In experiments on SnTe (rock-salt, Fm-3m), the band gap is 0.3 eV (0 K, direct). At the HSE06 level, SnTe (space group Pnma) shows a computed E$_{gap}$ of 0.52 eV. At the r2SCAN+SOC level, Al$_{2}$C$_{2}$Hf$_{3}$Zr$_{3}$ (space group Cm) shows a computed E$_{gap}$ of 0.00 eV.